Calculated properties

| Compound | Case | Method | Remark | Hf 4f7/2 binding energy shift relative to the substrate peak [eV] | ΔBE_initial(Hf 4f7/2) vs. substrate peak [eV] | Final-state component of the Hf 4f7/2 CLS (referenced to the substrate line) [eV] |
|---|---|---|---|---|---|---|
| fluorinated monoclinic HfO2(-111), with 18.3 F per nm² | surface Hf atom (bonded to 3 O and 4 F, and to F of the adsorbate; 2.2 Å below the adsorbate-free surface's top heavy atom) beside reacted F2 (split into 2 × F (on Hf)), coverage 0.76 per nm² | r2SCAN ΔSCF on r2SCAN+rVV10 geometries | its lab check passed, but had no case like this; the surface is metastable, as it has a lower form; other products may be lower; less sure for a transition metal in a compound | 1.23 | 0.97 | 0.26 |